Q: What does r2SCAN+rVV10 give for a C₂₆H₂₈CdN₄O₈(101̄) slab in P1̄, triclinic (top layer H (out of HO), then H (out of CH₃), C, CH, C (out of CH), H (out of CH), C, CH₂ (out of CH₃), O, H, CH, O (out of HO) and CH₄N)?
A: The direction-averaged surface stress (tensile positive) is 0.1 N/m.

Q: What does r2SCAN+U give for a Ge₂MoO₆(111̄) slab in C2/c, monoclinic (top layer O, then Ge)?
A: The direction-averaged surface stress (tensile positive) is -0.5 N/m.

Q: What does r2SCAN meta-GGA give for a (110) slab of terbium magnesium germanide Tb₂MgGe₂ in P4/mbm, tetragonal (top layer half a plane of Mg, then Tb)?
A: The direction-averaged surface stress (tensile positive) is 0.9 N/m.

Task: estimate the r2SCAN meta-GGA result for a (221) slab of lutetium nickel boride Lu₂Ni₃B₆ in Cmmm, orthorhombic (top layer 2 B, then B).
Answer: direction-averaged surface stress (tensile positive) 1.8 N/m

Q: What does r2SCAN meta-GGA give for an intermetallic UAu₂Al(001) slab in Pnma, orthorhombic (top layer 2 Au, then UAl)?
A: The direction-averaged surface stress (tensile positive) is 0.5 N/m.

Q: What does r2SCAN meta-GGA give for the (110) surface of CrB4 in Immm (ending in 2 B over Cr)?
A: The direction-averaged surface stress (tensile positive) is 0.1 N/m.

Task: estimate the r2SCAN meta-GGA result for the (101) surface of Al2SeO6 in Pnnm (ending in O over AlO).
Answer: direction-averaged surface stress (tensile positive) -0.7 N/m

Q: What does r2SCAN+rVV10 give for a (010) slab of strontium lanthanum gallium sulfide SrLaGaS₄ in P2₁/m, monoclinic (top layer S, then SrLaGaS₂)?
A: The direction-averaged surface stress (tensile positive) is -0.3 N/m.

Task: estimate the r2SCAN meta-GGA result for an intermetallic Ba₇Al₁₀(0001) slab in R3̄m, rhombohedral (top layer Ba, then Al).
Answer: direction-averaged surface stress (tensile positive) 0.4 N/m

Task: estimate the r2SCAN meta-GGA result for a (101) slab of tantalum molybdenum carbide Ta₄MoC₄ in I4/m, tetragonal (top layer Ta, then C and Ta).
Answer: direction-averaged surface stress (tensile positive) 0.9 N/m

Task: estimate the r2SCAN+U result for a 2H-silver ferrite(112̄0) slab (top layer AgFeO₂, then AgFeO₂).
Answer: direction-averaged surface stress (tensile positive) 0.7 N/m

Q: What does r2SCAN meta-GGA give for an alpha-Sr₂VO₄(001) slab in I4/mmm, tetragonal (top layer O, then Sr)?
A: The direction-averaged surface stress (tensile positive) is 1.3 N/m.